Simulation summary

## DyClF2(001) (P21/m, No. 11)
r2SCAN+rVV10 results
remark: 4f levels left out
semilocal ionisation potential IP = E_vac − E_V: 8.64 eV
semilocal electron affinity χ = E_vac − E_C: 2.71 eV

## La3TlO6(111) (Ia-3, No. 206)
DFT-r2SCAN results
semilocal ionisation potential IP = E_vac − E_V: 5.20 eV
semilocal electron affinity χ = E_vac − E_C: 3.75 eV

## In3AgCs2F12(0001) (R-3m, No. 166), atoms: as cut
r2SCAN+rVV10 results
semilocal ionisation potential IP = E_vac − E_V: 5.10 eV
semilocal electron affinity χ = E_vac − E_C: 2.60 eV

## Sc2Sr3O6(11-20) (R-3c, No. 167)
r2SCAN+rVV10 results
semilocal ionisation potential IP = E_vac − E_V: 3.96 eV
semilocal electron affinity χ = E_vac − E_C: -0.08 eV